First-principles data

Compound, Symmetry, Case, Functional, Result
InGa3P2As2, Pm, -, HSE03, calculated band gap 0.99 eV
Br4C6O6Ru2, "C2/m, No. 12", at 0.5 GPa, r2SCAN+D3(BJ), lowest optical phonon at the zone centre (negative if imaginary) 36.72 cm⁻¹
B2In2NSb3, "P3m1, No. 156", -, HSEsol, density of states within about 0.2 eV of the Fermi level 0.123 states/eV per atom
SSc2, "P-3m1, No. 164", +1.2% uniaxial strain along [1-100], HSE06, "density of states within about 0.2 eV of the Fermi level 0.807 states/eV per atom; mean Fermi velocity 2.855 10⁵ m/s; energy relative to the unstrained cell 0.241 meV/atom; uniaxial stress, positive in tension 1.030 GPa"